DFT results

When Ru at the fcc Cu Σ9 (221)[1$\bar{1}$0] symmetric tilt GB (solute coverage of one atom per 0.77 nm²) is calculated with r²SCAN (remark: not checked against measurements), the free-surface segregation energy, ΔE$_{seg}$^FS, relative to substitutional solute in bulk Cu, for the lowest-energy site on either fracture surface (negative = segregation favored) is 0.07 eV. We ran r²SCAN on Pd at the Cu/TiN coincidence phase boundary with (111) planes facing each other and Ti-terminated TiN (area per solute 0.66 nm², supercell with 4:3 surface cells, rotation angle 30°, in-plane strains in TiN of -2.4% and -2.4%) (remark: not checked against measurements; an idealized interface, with no sites tried inside the TiN; the conductor would break within itself first) and found that its solute free-surface segregation energy, Cu fracture surface vs bulk Cu substitutional site (negative if favourable) is -0.18 eV.